initially bare Ru(10-10), after adsorbing 13.1 O per nm², 0.92 nm² cell / r2SCAN+rVV10 (remark: from a provisional projection; r2SCAN+rVV10's magnetism here may be an artefact) / average O–Ru ICOHP of added O bonded to 3 Ru -3.32 eV / ⟨ICOBI⟩(O–Ru), added O, CN_Ru = 3 0.47